Relaxed structures from a DFT study of Br on Se's site in Ge4SeS3 (P-1)

They can include metastable forms and reference structures, such as a clean host or a free molecule. Learned potentials proposed many of the starting structures, and made any amorphous part.

A periodic cell (BrGe32S24Se7, charge +1), relaxed in HSE06:
64
Lattice="2.3529 -11.3034 -0.0003 -11.5463 -0.0593 -0.0006 -3.515 2.8268 -10.6645" pbc="T T T"
Ge -1.345 -7.193 -9.925
Ge -6.86 -7.414 -9.442
Ge -10.313 -4.653 -9.368
Ge -4.552 -4.585 -9.383
Ge -8.024 -1.786 -9.405
Ge -2.268 -1.75 -9.422
Ge -11.439 0.984 -9.356
Ge -5.693 1.056 -9.377
S -9.221 -7.895 -9.077
S -3.547 -7.824 -9.113
S -12.732 -4.952 -9.103
S -6.931 -4.997 -9.084
S -10.394 -2.241 -9.066
S -4.64 -2.175 -9.082
S -13.84 0.611 -9.079
S -8.07 0.633 -9.065
Br -0.537 -7.809 -6.971
S -9.732 -5.084 -7.014
S -4.042 -4.973 -7.024
S -10.911 0.585 -7.008
S -5.123 0.628 -7.024
Se -6.391 -7.792 -6.938
Se -7.539 -2.14 -6.919
Se -1.768 -2.096 -6.918
Ge -9.446 -7.444 -6.731
Ge -3.881 -7.357 -6.726
Ge -7.364 -4.662 -6.713
Ge -1.68 -4.628 -6.717
Ge -10.781 -1.812 -6.709
Ge -5.024 -1.778 -6.714
Ge -2.763 0.861 -6.734
Ge -8.548 0.972 -6.71
Ge -11.062 -3.919 -3.954
Ge -5.312 -3.866 -3.957
Ge -8.835 -1.151 -3.97
Ge -9.863 -9.574 -3.913
Ge -4.115 -9.527 -3.948
Ge -7.673 -6.787 -3.939
Ge -1.916 -6.745 -3.902
Ge -3.087 -1.101 -3.945
Se -10.944 -6.446 -3.698
Se -5.167 -6.398 -3.735
S -2.941 -3.492 -3.651
Se -12.107 -0.783 -3.745
Se -6.329 -0.747 -3.737
S -7.519 -9.195 -3.636
S -1.751 -9.143 -3.62
S -8.698 -3.545 -3.648
S -4.605 -9.19 -1.581
S -8.063 -6.345 -1.59
S -2.314 -6.305 -1.563
S -5.778 -3.537 -1.594
S -0.014 -3.501 -1.587
S -9.229 -0.722 -1.602
S -3.477 -0.669 -1.589
S 1.144 -9.129 -1.494
Ge -6.968 -9.617 -1.311
Ge -1.297 -9.57 -1.272
Ge -8.161 -3.926 -1.301
Ge -2.417 -3.883 -1.299
Ge -11.591 -1.166 -1.288
Ge -5.845 -1.127 -1.251
Ge -4.684 -6.76 -1.239
Ge -10.43 -6.719 -1.216

A periodic cell (BrGe32S24Se7, net moment 1 μB), relaxed in HSE06:
64
Lattice="2.3529 -11.3034 -0.0003 -11.5463 -0.0593 -0.0006 -3.515 2.8268 -10.6645" pbc="T T T"
Ge -1.313 -7.219 -9.899
Ge -6.833 -7.44 -9.436
Ge -10.307 -4.676 -9.354
Ge -4.532 -4.617 -9.358
Ge -8.013 -1.787 -9.408
Ge -2.253 -1.748 -9.42
Ge -11.43 1.001 -9.357
Ge -5.672 1.064 -9.383
S -9.199 -7.895 -9.057
S -3.519 -7.825 -9.11
S -12.728 -4.957 -9.109
S -6.916 -5.015 -9.084
S -10.384 -2.249 -9.076
S -4.626 -2.193 -9.088
S -13.835 0.613 -9.074
S -8.058 0.634 -9.075
Br -0.579 -7.811 -6.975
S -9.73 -5.115 -6.993
S -4.018 -5.015 -6.995
S -10.903 0.58 -7.014
S -5.129 0.621 -7.029
Se -6.382 -7.805 -6.932
Se -7.531 -2.159 -6.924
Se -1.759 -2.111 -6.919
Ge -9.384 -7.484 -6.678
Ge -3.833 -7.411 -6.686
Ge -7.367 -4.702 -6.71
Ge -1.653 -4.663 -6.718
Ge -10.77 -1.819 -6.723
Ge -5.017 -1.784 -6.727
Ge -2.752 0.863 -6.725
Ge -8.525 0.957 -6.713
Ge -9.887 -9.551 -3.96
Ge -4.121 -9.512 -3.972
Ge -7.7 -6.763 -3.972
Ge -11.069 -3.928 -3.971
Ge -5.313 -3.878 -3.971
Ge -8.836 -1.158 -3.981
Ge -3.088 -1.108 -3.952
Ge -1.939 -6.726 -3.941
Se -12.111 -0.777 -3.773
Se -6.331 -0.746 -3.757
S -7.531 -9.175 -3.69
Se -10.939 -6.452 -3.709
Se -5.168 -6.409 -3.743
S -8.7 -3.552 -3.658
S -2.937 -3.502 -3.657
S -1.757 -9.127 -3.649
S -4.61 -9.196 -1.595
S -8.084 -6.355 -1.592
S -2.323 -6.317 -1.574
S -5.781 -3.546 -1.604
S -0.016 -3.502 -1.599
S -9.238 -0.713 -1.619
S -3.477 -0.669 -1.6
S 1.151 -9.146 -1.506
Ge -6.983 -9.598 -1.354
Ge -1.284 -9.557 -1.29
Ge -8.17 -3.944 -1.305
Ge -2.421 -3.902 -1.302
Ge -11.602 -1.163 -1.31
Ge -5.845 -1.132 -1.267
Ge -4.693 -6.767 -1.239
Ge -10.452 -6.74 -1.217

A periodic cell (BrGe32S24Se7, charge -1), relaxed in HSE06:
64
Lattice="2.3529 -11.3034 -0.0003 -11.5463 -0.0593 -0.0006 -3.515 2.8268 -10.6645" pbc="T T T"
Ge -1.328 -7.16 -9.94
Ge -6.81 -7.465 -9.484
Ge -7.974 -1.822 -9.388
Ge -2.232 -1.756 -9.373
Ge -5.65 1.049 -9.391
Ge -4.619 -4.616 -9.302
Ge -11.366 1.007 -9.279
S -3.513 -7.827 -9.159
Ge -10.343 -4.649 -9.233
S -12.809 -4.918 -9.122
S -10.377 -2.195 -9.134
S -4.628 -2.188 -9.074
S -13.79 0.611 -9.052
S -8.026 0.618 -9.14
S -9.112 -7.891 -8.981
S -7.001 -5.093 -9.022
Se -6.234 -7.974 -7.025
Br -0.589 -7.825 -7.022
S -4.062 -5.009 -6.993
S -10.826 0.553 -6.982
S -5.119 0.637 -7.041
S -10.068 -4.835 -6.907
Se -7.575 -2.126 -6.937
Se -1.721 -2.14 -6.9
Ge -3.78 -7.406 -6.754
Ge -10.684 -1.922 -6.761
Ge -8.419 0.767 -6.762
Ge -1.652 -4.673 -6.736
Ge -5.101 -1.788 -6.728
Ge -2.757 0.977 -6.736
Ge -8.949 -7.325 -6.628
Ge -7.636 -5.073 -6.647
Ge -9.824 -9.503 -4.16
Ge -4.092 -9.528 -3.992
Ge -11.092 -3.906 -3.99
Ge -5.353 -3.863 -4.013
Ge -8.832 -1.147 -4.015
Ge -3.072 -1.103 -3.985
Ge -7.68 -6.783 -3.896
Ge -1.916 -6.756 -3.93
Se -12.09 -0.764 -3.811
Se -6.314 -0.753 -3.763
S -7.496 -9.184 -3.681
S -1.723 -9.153 -3.652
Se -10.953 -6.445 -3.685
Se -5.185 -6.395 -3.733
S -8.725 -3.538 -3.651
S -2.959 -3.501 -3.669
S -4.585 -9.205 -1.623
S -8.081 -6.335 -1.562
S -2.316 -6.307 -1.572
S -5.803 -3.541 -1.626
S -0.041 -3.466 -1.608
S -9.236 -0.712 -1.638
S -3.459 -0.678 -1.613
S 1.181 -9.124 -1.526
Ge -6.961 -9.613 -1.352
Ge -11.612 -1.118 -1.35
Ge -1.242 -9.574 -1.288
Ge -8.179 -3.91 -1.291
Ge -2.435 -3.879 -1.316
Ge -5.833 -1.136 -1.26
Ge -4.674 -6.773 -1.227
Ge -10.455 -6.749 -1.201

A periodic cell (BrGe32S24Se7, charge +1), relaxed in DD-RSH-CAM:
64
Lattice="2.3529 -11.3034 -0.0003 -11.5463 -0.0593 -0.0006 -3.515 2.8268 -10.6645" pbc="T T T"
Ge -1.343 -7.196 -9.935
Ge -6.863 -7.414 -9.452
Ge -10.312 -4.655 -9.372
Ge -4.552 -4.586 -9.389
Ge -8.026 -1.786 -9.414
Ge -2.269 -1.75 -9.431
Ge -11.438 0.982 -9.363
Ge -5.69 1.054 -9.382
S -9.224 -7.897 -9.081
S -3.548 -7.826 -9.114
S -12.733 -4.951 -9.107
S -6.933 -4.995 -9.089
S -10.396 -2.242 -9.069
S -4.642 -2.175 -9.085
S -13.84 0.613 -9.085
S -8.071 0.635 -9.071
Br -0.539 -7.807 -6.971
S -9.732 -5.086 -7.011
S -4.043 -4.973 -7.023
S -10.909 0.583 -7.008
S -5.12 0.628 -7.022
Se -6.396 -7.79 -6.939
Se -7.542 -2.137 -6.919
Se -1.771 -2.091 -6.917
Ge -9.443 -7.448 -6.726
Ge -3.88 -7.358 -6.721
Ge -7.363 -4.664 -6.71
Ge -1.679 -4.628 -6.714
Ge -10.778 -1.814 -6.704
Ge -5.022 -1.779 -6.709
Ge -2.758 0.862 -6.731
Ge -8.545 0.97 -6.707
Ge -4.117 -9.525 -3.951
Ge -11.064 -3.918 -3.957
Ge -5.314 -3.864 -3.96
Ge -8.837 -1.15 -3.975
Ge -9.865 -9.573 -3.922
Ge -7.675 -6.787 -3.944
Ge -1.92 -6.743 -3.905
Ge -3.089 -1.099 -3.949
Se -10.943 -6.448 -3.697
Se -5.164 -6.4 -3.734
S -2.941 -3.492 -3.651
Se -12.106 -0.785 -3.745
Se -6.326 -0.749 -3.736
S -7.52 -9.195 -3.636
S -1.752 -9.141 -3.622
S -8.699 -3.545 -3.648
S -4.603 -9.191 -1.576
S -8.061 -6.344 -1.588
S -2.312 -6.303 -1.559
S -5.776 -3.538 -1.589
S -0.013 -3.502 -1.582
S -9.227 -0.722 -1.6
S -3.474 -0.668 -1.586
S 1.145 -9.128 -1.495
Ge -6.97 -9.616 -1.305
Ge -1.299 -9.568 -1.266
Ge -8.162 -3.924 -1.294
Ge -2.419 -3.88 -1.292
Ge -11.59 -1.167 -1.28
Ge -4.683 -6.76 -1.228
Ge -10.429 -6.718 -1.206
Ge -5.842 -1.127 -1.242

A periodic cell (BrGe32S24Se7, net moment 1 μB), relaxed in DD-RSH-CAM:
64
Lattice="2.3529 -11.3034 -0.0003 -11.5463 -0.0593 -0.0006 -3.515 2.8268 -10.6645" pbc="T T T"
Ge -1.311 -7.221 -9.91
Ge -6.836 -7.439 -9.447
Ge -10.306 -4.678 -9.359
Ge -4.53 -4.618 -9.363
Ge -8.014 -1.788 -9.418
Ge -2.254 -1.749 -9.429
Ge -11.429 0.997 -9.364
Ge -5.67 1.061 -9.387
S -9.203 -7.896 -9.064
S -3.521 -7.828 -9.113
S -12.728 -4.955 -9.112
S -6.917 -5.013 -9.089
S -10.386 -2.25 -9.079
S -4.628 -2.192 -9.091
S -13.836 0.614 -9.08
S -8.059 0.634 -9.08
Br -0.574 -7.81 -6.971
S -9.729 -5.115 -6.99
S -4.019 -5.013 -6.992
S -10.902 0.578 -7.014
S -5.127 0.622 -7.027
Se -6.385 -7.805 -6.933
Se -7.534 -2.156 -6.923
Se -1.761 -2.107 -6.917
Ge -9.386 -7.485 -6.678
Ge -3.833 -7.409 -6.683
Ge -7.364 -4.701 -6.706
Ge -1.651 -4.662 -6.714
Ge -10.767 -1.822 -6.719
Ge -5.014 -1.785 -6.722
Ge -2.747 0.859 -6.722
Ge -8.523 0.953 -6.709
Ge -9.888 -9.549 -3.968
Ge -4.124 -9.51 -3.976
Ge -7.702 -6.763 -3.974
Ge -11.072 -3.925 -3.974
Ge -5.316 -3.874 -3.973
Ge -8.838 -1.157 -3.986
Ge -3.091 -1.106 -3.956
Ge -1.943 -6.723 -3.942
Se -12.109 -0.779 -3.774
Se -6.328 -0.747 -3.758
S -7.53 -9.176 -3.691
S -1.757 -9.126 -3.651
Se -10.939 -6.453 -3.708
Se -5.166 -6.409 -3.742
S -8.7 -3.553 -3.659
S -2.937 -3.502 -3.659
S -4.61 -9.198 -1.589
S -8.082 -6.354 -1.589
S -2.321 -6.316 -1.57
S -5.779 -3.547 -1.598
S -0.016 -3.504 -1.594
S -9.235 -0.715 -1.616
S -3.475 -0.669 -1.597
S 1.151 -9.146 -1.504
Ge -6.985 -9.598 -1.35
Ge -1.286 -9.555 -1.286
Ge -8.171 -3.942 -1.299
Ge -2.423 -3.9 -1.296
Ge -11.601 -1.163 -1.304
Ge -5.844 -1.132 -1.258
Ge -4.693 -6.767 -1.229
Ge -10.452 -6.738 -1.207

A periodic cell (BrGe32S24Se7, charge -1), relaxed in DD-RSH-CAM:
64
Lattice="2.3529 -11.3034 -0.0003 -11.5463 -0.0593 -0.0006 -3.515 2.8268 -10.6645" pbc="T T T"
Ge -1.325 -7.163 -9.949
Ge -6.814 -7.461 -9.495
Ge -7.976 -1.821 -9.398
Ge -2.232 -1.757 -9.381
Ge -5.648 1.048 -9.396
Ge -4.614 -4.614 -9.306
Ge -11.366 1.004 -9.282
S -3.515 -7.828 -9.161
Ge -10.343 -4.65 -9.239
S -12.808 -4.917 -9.124
S -10.378 -2.196 -9.137
S -4.63 -2.185 -9.078
S -13.791 0.613 -9.058
S -8.027 0.62 -9.142
S -9.118 -7.892 -8.988
S -7 -5.085 -9.029
Se -6.243 -7.969 -7.024
Br -0.585 -7.824 -7.015
S -4.06 -5.008 -6.99
S -10.826 0.548 -6.98
S -5.117 0.634 -7.039
S -10.065 -4.841 -6.906
Se -7.577 -2.131 -6.934
Se -1.722 -2.137 -6.897
Ge -10.68 -1.928 -6.756
Ge -8.419 0.763 -6.756
Ge -3.776 -7.407 -6.747
Ge -1.648 -4.675 -6.731
Ge -5.094 -1.793 -6.723
Ge -2.752 0.974 -6.733
Ge -8.956 -7.336 -6.626
Ge -7.627 -5.055 -6.647
Ge -9.832 -9.501 -4.17
Ge -4.095 -9.525 -3.995
Ge -11.096 -3.902 -3.993
Ge -5.356 -3.859 -4.016
Ge -8.836 -1.144 -4.018
Ge -3.075 -1.101 -3.988
Ge -7.684 -6.784 -3.899
Ge -1.921 -6.754 -3.932
Se -12.087 -0.765 -3.811
Se -6.311 -0.756 -3.765
S -7.5 -9.186 -3.684
S -1.723 -9.153 -3.656
Se -10.951 -6.447 -3.685
Se -5.184 -6.396 -3.736
S -8.726 -3.537 -3.651
S -2.959 -3.501 -3.671
S -4.583 -9.207 -1.618
S -8.079 -6.334 -1.56
S -2.315 -6.307 -1.567
S -5.803 -3.544 -1.62
S -0.04 -3.469 -1.603
S -9.234 -0.712 -1.633
S -3.457 -0.678 -1.609
S 1.183 -9.125 -1.524
Ge -6.962 -9.611 -1.349
Ge -1.244 -9.573 -1.285
Ge -8.18 -3.907 -1.285
Ge -2.437 -3.878 -1.312
Ge -11.611 -1.119 -1.344
Ge -5.832 -1.137 -1.252
Ge -4.674 -6.772 -1.221
Ge -10.454 -6.748 -1.193
